First-principles data

r2SCAN+rVV10 predicts that Lu2GeTe in I41/amd has a crystallographic density Dx of 8.96 g/cm^3, a decomposition energy (negative if stable) of 57 meV per atom, a crystal binding energy relative to isolated atoms of 5.15 eV per atom and a D(EF) of 0.11 per eV per atom.
the study of adsorption in HSE06+D4 (starting from r2SCAN's structures) predicts that Zr₅GeSb₃(101̄0) in P6₃/mcm has an oxygen adsorption energy E_ads at the HSE06-D4 level of -2.41 eV.
r2SCAN predicts that V₃C(130) in Cmcm has a work function Φ of 4.2 eV.
r2SCAN+rVV10 gives a neutral selenium vacancy defect in LaBiSe₃ in Pnma a change in net magnetic moment per vacancy of 0.00 μB.